- rutile MnO₂, double counting: following, bands: pbesol, kelvin: 600, wavelength: 633: PBEsol+DMFT at 600 K with no U on the anions calculated paramagnetic bandgap Eg in the dynamical mean-field theory optics calculation 0.9 eV, DMFT-calculated reflectivity R at λ = 633 nm 33 %, absorption coefficient at a wavelength of 633 nm from dynamical mean-field theory 16.8 per μm, DMFT absorption onset (α = 5 μm⁻¹) in the insulating state 1.4 eV, solar-weighted absorptance of a 200 nm layer from dynamical mean-field theory 70 %; vs measured: MnO2 (β, P42/mnm): band gap 0.26 eV